DFT results

crystal; case; functional; remark; Fermi level above the amorphous La2O3 VBM at which charge states +1 and 0 have equal formation energy [eV]
an O vacancy near the interface of amorphous La2O3 on amorphous SiO2; 3.1 Å into the amorphous La2O3 from interface 1; TASK; "one site in one model; the same calculation in HSE06 missed its lab check"; 3.80